Computed values

Formula; Space group; System; Method; Remark; Result; measured
orthorhombic MnAlB; Cmcm; -; r²SCAN; -; E_form -0.30 eV atom⁻¹; -
orthorhombic AsSeF; Pmn2₁; -; r2SCAN+rVV10; -; bulk modulus K 15 GPa; -
monoclinic RbSc₄S₆; P2₁/m; -; r²SCAN; -; magnetic moment 0.00 μB per atom; -
trigonal Rb₂KRh₂I₉(10-10) surface; P-3m1; against: TiO2; band alignment (HSE06, as a correction to r2SCAN+rVV10); "about 0.5 eV less on a face of like energy; the crystal distorts in a learned potential"; ΔE_c vs rutile TiO₂ (HSE06, most stable face) 0.84 eV; -
rhombohedral LaTaC₂; R-3m; -; r2SCAN+rVV10; -; volume 14.5 A^3/atom; -
trigonal CsSc₂S₃; P-3m1; -; r²SCAN; -; bulk modulus K 62 GPa; -
tetragonal Hf₆Ga₃Ge₆SiTe₂; I-4m2; -; r2SCAN+rVV10; -; "density 9.95 g/cm³; decomposition energy (negative if stable) 35 meV per atom; cohesion energy 5.23 eV atom⁻¹; density of states at the Fermi level 0.30 per eV per atom"; -
orthorhombic Ba₃GeO(100) surface; Pnma; -; r2SCAN+rVV10; -; VBM depth below vacuum 1.79 eV; -
orthorhombic Hf₃ZnO(130) surface; Cmcm; -; r²SCAN; -; vacuum work function 3.94 eV; -
ZrAsP; P4/nmm; -; r²SCAN; -; volume 17.9 A^3/atom; -
SiC; Pbca; -; r²SCAN; -; calculated energy gap 2.84 eV; SiC (α (hexagonal), P63mc): band gap = 3.0 eV
orthorhombic Be₂SiS₂Br₄; Ibam; -; r²SCAN; -; volume 28.0 A^3/atom; -
monoclinic Na₃Zn₂SbO₆; C2/m; element: Na; r²SCAN; -; "binding energy E_b of the least strongly bound sodium atom 3.91 eV; potential vs. Na metal for removing the least tightly bound Na atom 3.91 V; negative of the relaxation volume of the lowest-energy Na vacancy -0.3 Å^3; net magnetic moment of the cell with one Na atom removed relative to the pristine cell 1 Bohr magnetons; V_onset for Na extraction 3.91 V"; -
monoclinic KLiFe₂Si₄O₁₂; C2/m; -; r2SCAN+U; -; density 3.28 g/cm³; -
monoclinic AuWSbO₆; C2; -; r2SCAN+U; -; calculated energy gap 0.99 eV; -
monoclinic Co₂OsGe₄Te₂; Pc; -; r²SCAN; -; volume 18.3 A^3/atom; -